We ran HSE on intermetallic MoRh4 [I4/mmm] and found that its cell volume per atom is 13.8 A^3/atom. When the cobalt silver germanide Co2AgGe4 [R-3m] is calculated with GGA-PBEsol, the electronic density of states near the Fermi level (within about 0.2 eV) is 0.455 states/eV per atom, the VRH shear modulus G is 45.86 GPa, the Hill-averaged Young's modulus is 122.0 GPa, the elastic stiffness coefficient c11 is 176.7 GPa, the elastic stiffness coefficient c12 is 102.4 GPa and the elastic stiffness coefficient c13 is 70.82 GPa. When Ag3NbSe2Te2 [Fmm2] is calculated with r2SCAN+rVV10+SOC, the E_f is -0.20 eV atom⁻¹. When neptunium nitride [P6_3mc] is calculated with PET-OMat-S (machine-learned potential), the K0 is 121 GPa.